Calculated properties

| compound | space group | case | method | remark | result |
|---|---|---|---|---|---|
| ZnO doped to 10^15.9 cm⁻³ with sodium and grown at 900 °C in 10^0 bar of hydrogen with the anion chemical potential a fraction 1 of the way from the anion-poor to the anion-rich limit | - | - | VASP (PBEsol) | hydrogen from H2 or its compound with the anion, whichever gives it the lower chemical potential | E_F(300 K) 0.255 eV; acceptor depth 0.234 eV; log10 of the solubility limit in cm⁻³ 20.43; dopant supersaturation -1.32 eV |
| tetragonal Pt2SrSi2 | P4/nmm | - | DFT (r2SCAN) | - | total magnetic moment per atom 0.0 μ_B/atom |
| cubic BiLa | Fm-3m | - | DFT (PBEsol) | - | density 8.20 g/cm3; N(E_F) 0.14 per eV per atom |
| rhombohedral LaNaO2 | R-3m | - | hybrid DFT (HSE06) | - | calculated energy band gap 5.5 eV |
| rhombohedral Sc2SiI2 | R-3m | - | r2SCAN+rVV10 | - | interlayer slip barrier per unit area 1.11 meV Å⁻² |
| orthorhombic VZrP | Pnma | (112) surface plane | DFT (r2SCAN) | - | surface formation energy 2.2 J/m2 |
| orthorhombic Be2P2O7 | Pmn21 | - | DFT (r2SCAN) | - | formation enthalpy -2.6 eV/atom |
| orthorhombic IrOs2W2 | Cmcm | - | DFT (r2SCAN) | - | total magnetic moment per atom 0.0 μ_B/atom |
| Th3Al4 | Immm | - | DFT (r2SCAN) | - | highest magnetic moment on any atom 0.18 Bohr magnetons; spontaneous magnetization 0.07 T; magnitude of the spin polarisation P at the Fermi energy 9 %; E(lowest non-FM order) − E(FM) 18.4 meV per magnetic atom |
| tetragonal IrLaGe | I41md | (110) surface plane | r2SCAN+rVV10 | - | workfunction 3.5 eV |
| monoclinic Pd13Zr7 | C2/m | interstitial hydrogen atom | DFT (r2SCAN) | - | H binding energy (one added atom) 0.39 eV; V(host + one H atom) − V(host) 3.9 Å3; Δμ_tot of the cell upon incorporation of a single H atom 0.00 Bohr magnetons |
| Ta2O3F4 | Cmcm | - | hybrid DFT (HSE06) | - | calculated minimum direct energy gap 4.65 eV |
| WSe2 containing 10^20.7 Nb atoms/cm³, grown at 1100 °C and anion richness 0.65 (0 = anion-poor, 1 = anion-rich) | - | - | HSE06 with charged-cell correction | - | acceptor depth 0.139 eV |
| tetragonal CuLaSb2 | P4/nmm | - | DFT (r2SCAN) | - | total magnetic moment per atom 0.0 μ_B/atom |
| tetragonal MgBa2F6 | I4/mmm | - | a learned potential, on slabs that it relaxed and DFT didn't | - | Wulff-averaged surface energy from slabs optimized by a machine learning interatomic potential without DFT relaxation 0.59 J/m2; percentage area of the dominant form in the equilibrium habit, from slabs optimised with a machine-learned interatomic potential and not DFT 83 %; equilibrium morphology flatness from MLFF-optimised slabs without DFT re-optimisation 1.02; equilibrium morphology elongation (slabs optimised with an ML potential, not with DFT) 1; Wulff particle sphericity Ψ (surface slabs relaxed by a machine-learning force field, not DFT) 0.90 |
| AlP/SiGe3 (ε = −0.5%, cation-first stacking, Sb–Zn pairs) | - | - | Our DFT code (PBE) | positive if it keeps its carrier in the second material | ΔE_v 0.887 eV; conduction band offset (CBO) 0.287 eV |